zinc-blende cadmium(II) sulfide, Al on the Cd site (AlCd), with the pure elements as reservoirs by r2SCAN with HSE06 band edges (remark: not checked against measurements) => formation energy for EF in the middle of the band gap -1.56 eV, favored charge state for the Fermi level at the gap center 1 e
Ta3Br7 in Cmce by r2SCAN+rVV10//rev-vdW-DF2 (remark: not checked against measurements) => harmonic ΔG of formation from Ta(s) + Br2(g) at 200 °C and 1 bar Br2 -0.934 eV per atom, harmonic ΔG of formation from Ta(s) + Br2(g) at 300 °C and 1 bar Br2 -0.875 eV per atom, harmonic ΔG of formation from Ta(s) + Br2(g) at 400 °C and 1 bar Br2 -0.817 eV per atom
boron nitride in F-43m, v_B-mediated Al_B diffusion, path: the lowest for long-range travel, charge -3 by r2SCAN (remark: a rival form or path lies close; not checked against measurements) => activation energy for migration under hydrostatic strain, volume change -1.5% 3.352 eV, activation energy for migration under hydrostatic strain, volume change +1.5% 3.328 eV, Em at -2% biaxial (001) in-plane strain, most favourable orientation 3.126 eV, Em at +2% biaxial (001) in-plane strain, most favourable orientation 3.136 eV, migration energy at -1% strain under uniaxial stress along [110], most favorable orientation 3.322 eV, migration energy at +1% strain under uniaxial stress along [110], most favorable orientation 3.297 eV
B4 zinc(II) oxide, C on the O site (CO), charge 0, spin 1, about C1 symmetry, nucleus: C with 4 Zn at 2.01 to 2.05 Å, part of the defect and with the most spin by HSE06 => A(¹³C) principal value (smallest in magnitude) -27.6 MHz, principal ¹³C hyperfine coupling constant of intermediate magnitude 60.3 MHz, A(¹³C) principal value (largest in magnitude) 60.6 MHz, core polarisation term of the ¹³C isotropic HFCC -69.1 MHz
diamond (carbon), N-vacancy pair (NC–VC), charge -1, spin 1, about C3v symmetry, nucleus: C with 4 C at 1.50 to 1.56 Å, 1.5 Å from the atom with the most spin, mean of 6 alike by r2SCAN on HSE06 geometries => integrated spin magnetization in the atom's Voronoi volume 0.001 electrons
monoclinic hafnium dioxide in P2_1/c, F-Ti pair (FO–TiHf), in its lowest form at each charge by HSE06 (remark: not checked against measurements) => formation energy relative to the unstrained crystal at -1.5% hydrostatic volume strain, charge +1, Fermi energy at the valence band edge -104 meV, formation energy relative to the unstrained crystal at +1.5% hydrostatic volume strain, charge +1, Fermi energy at the valence band edge 85 meV, change in defect formation energy at -2% biaxial strain in the (001) plane for charge state +1, with the Fermi level at the VBM -297 meV, change in defect formation energy at +2% biaxial strain in the (001) plane for charge state +1, with the Fermi level at the VBM 167 meV, change in defect formation energy at -1% strain under uniaxial stress along [100], charge state +1, Fermi level at the VBM -54 meV, change in defect formation energy at +1% strain under uniaxial stress along [100], charge state +1, Fermi level at the VBM 51 meV
gas-phase dissociation guan⁺ (rearranged) → (CH3)2NCNCH(CH3)2 + NiPr⁺ (rearranged), parent molecule: the neutral radical of the N,N'-diisopropyl-2-dimethylamidoguanidinato ligand by ωB97M-V//ωB97X-D3(BJ) (remark: not checked against measurements) => dissociation energy at 0 K 4.28 eV
clean W(110) surface, surface W atom (bonded to H and 10 W, and to C of the adsorbate; level with the adsorbate-free surface's top heavy atom; one of 4 alike) beside reacted InMe3 (split into CH3In (on W) and 2 × CH3 (on W)), coverage 0.88 per nm² by r2SCAN+rVV10 (remark: other products may be lower) => d(W–H) 2.21 angstrom, shortest W–W bond length 2.70 angstrom, largest bond length d(W–W) 3.15 angstrom, tungsten–carbon bond distance to the adsorbate 2.42 angstrom
amorphous In-Ga-Zn-O (In:Ga:Zn = 1:3:2), O atom (bonded to 2 Ga and 2 Zn; 3.30 Å from the defect) at an O vacancy holding two H (charge 0; as two H on metals; the missing O was bonded to 2 In and 1 Ga; nearest metals In at 1.8 Å, Ga at 1.8 Å, In at 2.3 Å, Ga at 3.1 Å and Ga at 3.2 Å) by LAK on r2SCAN geometries (remark: such values missed their lab check; a learned potential made the glass) => ¹⁷O quadrupole coupling constant (C_Q) -2.06 MHz
third transition state in the aqueous cleavage of the Si-Si bond of Si(OH)2F-SiH3 (a cluster model of silicon) by HF2⁻, 3 further explicit waters, etchant at 1 mol/L, associative path; at this point: H transfer by B3LYP-D4/C-PCM => distance between the central Si and the leaving Si 4.121 angstrom, imag. freq. (abs. value) 760 cm^-1
amorphous In-Ga-Zn oxide (In:Ga:Zn = 1:1:4), Zn atom (neighbours O at 1.94, 1.99 and 2.09 Å; H at 1.80 and 1.95 Å; nearest metal Zn at 2.96 Å; 1.8 Å from the defect) at an O vacancy holding two H (charge +1; as two H on metals; the missing O was bonded to 2 In and 2 Zn; nearest metals Zn at 2.0 Å, In at 2.0 Å, Zn at 2.2 Å, In at 2.9 Å and Ga at 3.0 Å) by r2SCAN (remark: a learned potential made the glass; the structure isn't a minimum in HSE06; this form is never the stable one in HSE06) => s-projected atomic spin population (PAW sphere) -0.007 electrons, on-site p spin magnetisation within the PAW radius -0.002 electrons, local d spin magnetization in the PAW sphere 0.053 electrons
Al2Ca in Fd-3m, Ca_Al antisite paired with an Al interstitial, lowest such form found by PBEsol + dilute-defect thermodynamics (remark: not checked against measurements) => effective formation energy at 300 °C in the stoichiometric crystal 3.94 eV, apparent activation energy of defect formation at 300 °C for a 0.2 at.% Al excess 4.82 eV, apparent activation energy of defect formation at 300 °C for a 0.2 at.% Ca excess 2.84 eV
Ta_5 on hydroxylated α-Al2O3(0001) (15.3 bridging OH nm⁻²), lowest form found, unreacted with the surface by r2SCAN+rVV10 (remark: this method missed its lab check; rests on an intact structure that is metastable against reacting with the surface) => binding energy per atom relative to isolated adatoms (positive = bound) 3.56 eV, energy cost of splitting off one atom as an isolated adatom 5.18 eV, E_form per atom (vs. bulk metal) 3.25 eV, Eb = (E_slab + n E_atom − E_cluster/slab)/n 5.06 eV, reaction energy for dissociation into adsorbed fragments of 3 and 2 atoms 6.92 eV
lithium aluminide in Fd-3m, missing Al atom (VAl) by r2SCAN + transition-state theory with r2SCAN vibrations (remark: this method missed its lab check on diffusion in compounds; its lowest form is Li vacancy plus Li on Al's site) => log10 of the defect diffusion coefficient in cm²/s at 300 °C -15.2
tetragonal (P42/nmc) HfO2 with Al on 6.25% of the cation sites and compensating vacancies on 1.56% of the O sites, clamped to the polar phase's (111) plane at -3% biaxial strain, in its own lowest orientation, one quasi-random Hf30Al2O63 cell by r2SCAN (remark: not checked against measurements; the tetragonal cell is distorted, and is tetragonal only on average) => shortest lattice parameter of the pseudocubic cell 5.057 angstrom, length of the middle pseudocubic axis 5.098 angstrom, largest pseudocubic lattice parameter 5.227 angstrom
a single Cu adatom at a close-packed step, with Ni in every second site of its edge, of Cu(100) by transition-state theory on RPBE with r2SCAN+rVV10's prefactor (remark: the same calculation in r2SCAN+rVV10 missed its lab check on barriers; the added element's arrangement is assumed) => rate constant k(25 °C) per path for terrace hops 8900 s⁻¹, rate constant k(100 °C) per path for terrace hops 480000 s⁻¹, rate constant k(250 °C) per path for terrace hops 4.6e+07 s⁻¹, rate constant k(400 °C) per path for terrace hops 5.7e+08 s⁻¹
tetragonal (P42/nmc) ZrO2:Y with Y at a cation-site fraction of 6.25% and compensating V_O at an O-site fraction of 1.56%, clamped to the polar phase's (111) plane at 0% biaxial strain, in its own lowest orientation, one quasi-random Zr30Y2O63 cell by r2SCAN+rVV10 => mean Bader net atomic charge on yttrium 2.26 e, mean Bader net atomic charge on zirconium 2.69 e, mean Bader net atomic charge on oxygen -1.35 e
a-Si3N4 (NH2 areal density = 4.3 nm⁻², NH areal density = 4.3 nm⁻²), etch step (*N)3SiF + HF(g) + H2O(g) → (*N)2SiF2 + *NH + H2O(g) (HF breaking the Si-N back bond, with H2O as the proton's relay), at the Si that starts bonded to F at 1.61, N at 1.74, N at 1.74 and N at 1.75 Å, whose 1.74 Å bond breaks, 1.16 nm² cell by r2SCAN+rVV10 (remark: its edge-sharing tetrahedra may be unusually reactive; one patch of a glass that a learned potential made; one site of one small amorphous model; the surface is metastable, as it has a lower form) => zero-point energy correction to the reaction energy from separated reactants to separated products 0.13 eV
perovskite SrTiO3 with 1 Sr replaced by Zn in a supercell of 8 formula units, stress-free, space group Amm2, pseudocubic axes a ≤ b ≤ c by PBEsol (remark: not checked against measurements; the cell is polar, so this may be a frozen ferroelectric's response; omits the quantum motion that keeps real SrTiO3 non-polar; includes local shifts around the defects) => P_ion (formal charges) 30.2 μC cm⁻²
Mg substituting for Cu at the (211) twin boundary in θ-CuAl2, substituting for Cu 0.5 Å from the boundary plane, one solute atom per 0.74 nm² by r2SCAN (remark: not checked against measurements; a lower, rearranged form isn't counted) => energy of the segregated solute minus that of the solute on a substitutional site in bulk CuAl2 -0.16 eV
Cr(CO)6 on trimethylsilylated α-cristobalite SiO2(101) (2.4 OSiMe3 and 2.4 OH per nm²), coverage 0.61 per nm², intact by HSE06-D3//r2SCAN+rVV10 (remark: not checked against measurements; one of several forms of this termination) => Ead (negative values indicate attraction to the surface) -0.50 eV
H2O(ads) on NiAl(110) with Al/Ni termination by RPBE//rev-vdW-DF2 (remark: the same calculation in rev-vdW-DF2 missed its lab check) => adsorption energy, with more negative values meaning stronger binding -0.20 eV
SiI3 surface species on a TaSi2(10-12) slab with silicon termination by RPBE//rev-vdW-DF2 (remark: the same calculation in rev-vdW-DF2 missed its lab check; some starts fell apart, so it may be short-lived) => formation energy taking HI(g), SiH4(g) and H2(g) as reference states -2.13 eV
BPSG (Si28B6P4O75 model, Si:B:P = 14:3:2), reaction B-O + H2 → B-H + H-O of one molecule with one B-O bond, mean over 3 typical bonds by r2SCAN+rVV10 (remark: this method missed its lab check on reaction energies; the glass is a bond-switching model; at some sites the attacked bond doesn't fully break) => overall reaction energy from the free gas molecule and guest-free glass to the product (negative if downhill) 0.85 eV
isolated neutral He–Hg diatomic system, lowest electronic state found, relative to the separate atoms by scalar-relativistic CCSD(T) (remark: not checked against measurements) => interaction energy ΔE_int at 0.8 Å 59.85 eV, interaction energy ΔE_int at 0.9 Å 38.82 eV, interaction energy ΔE_int at 1 Å 25.69 eV, interaction energy ΔE_int at 1.1 Å 17.32 eV, interaction energy ΔE_int at 1.2 Å 11.90 eV, interaction energy ΔE_int at 1.3 Å 8.339 eV
amorphous In-Ga-Zn-O (In:Ga:Zn = 5:1:6), In atom (bonded to 5 O at 2.08 to 2.15 Å), defect-free, quenched sample 1 by r2SCAN (remark: such values missed their lab check, which had only other elements; a learned potential made the glass) => ¹¹⁵In NQCC (C_Q) 252 MHz, EFG tensor asymmetry 0.34
a 4-atom Mo cluster on monolayer 1T-HfS2, lowest form found, unreacted with the surface by rev-vdW-DF2 (remark: the same calculation in r2SCAN+rVV10 missed its lab check; rests on an intact structure that is metastable against reacting with the surface) => binding energy per atom relative to isolated adatoms (positive = bound) 0.43 eV, energy cost of splitting off one atom as an isolated adatom 1.55 eV, E_form per atom (vs. bulk metal) 2.25 eV, Eb = (E_slab + n E_atom − E_cluster/slab)/n 4.51 eV, reaction energy for dissociation into adsorbed fragments of 2 and 2 atoms 2.91 eV
reactant complex of the gas-phase reaction Mo(cyclo[CH2CHCHCHCHCHCH])(CO)2 + SiH3NHSiH3 → MoH(cyclo[CH2CHCHCHCHCHCH])(N(SiH3)2)(CO)2, singlet; second reactant: a molecular model of an imide bridge; surface modeled: silicon nitride by r2SCAN-D4//ωB97X-D3(BJ) (remark: not checked against measurements) => enthalpy relative to the separated reactants at 298 K -106.4 kJ mol⁻¹
a-HfO2/a-InGaZnO4 stack, Al on Ga's site with added H (charge +1; 6.1 Å into the amorphous InGaZnO4 from the interface; nearest its centre are Al at 1.2 Å, H at 1.2 Å and O at 1.4 Å) in a stack by PBEsol on HSE06 geometries (remark: atoms' shifts narrowly missed their lab check; one small model of the interface) => defect-induced Ga 2p BE shift in the initial-state approximation (one atom, 3.1 Å from the defect center) 0.20 eV, defect-induced In 3d BE shift in the initial-state approximation (one atom, 3.2 Å from the defect center) 0.25 eV, defect-induced In 3d BE shift in the initial-state approximation (one atom, 3.5 Å from the defect center) 0.54 eV, defect-induced O 1s BE shift in the initial-state approximation (one atom, 3.6 Å from the defect center) 0.19 eV, defect-induced Zn 2p BE shift in the initial-state approximation (one atom, 3.6 Å from the defect center) 0.50 eV, defect-induced Zn 2p BE shift in the initial-state approximation (one atom, 3.7 Å from the defect center) 0.19 eV
Si(111), with one F on each top Si atom, etch step (*Si)SiF3 + *Si-F → *Si + *Si + SiF4(g) (SiF4 leaving, with a neighbour's F; once the site has reacted with 2 F2), 1.15 nm² cell by RPBE//r2SCAN+rVV10 (remark: r2SCAN+rVV10 missed its lab check on desorption; an adsorbed atom starts beneath the surface) => reaction energy including product desorption -1.37 eV, desorption energy of the volatile product -0.23 eV
Co6 cluster on Ir(111), lowest flat-lying form by r2SCAN+rVV10 => minimum Co–Co distance within the cluster 2.50 angstrom, minimum distance to surface Ir atoms 2.45 angstrom, Bader charge transfer from the cluster to the support (positive when the cluster loses electrons) 1.69 e, cluster-projected net spin moment, Hirshfeld scheme 13.2 μB, adhesion energy of the cluster to the support, without cluster relaxation energy (positive = attractive) 15.21 eV
decomposition CNH2* → CNH* + H* over Al-terminated γ-TiAl(110) by harmonic transition-state theory on RPBE//rev-vdW-DF2 => log10 of the forward rate constant in s⁻¹ at 200 °C 0.5, log10 of the forward rate constant in s⁻¹ at 300 °C 2.7, log10 of the forward rate constant in s⁻¹ at 400 °C 4.3, common logarithm of the rate constant of the back reaction in s⁻¹ per site, at 300 °C and unit coverages 0.2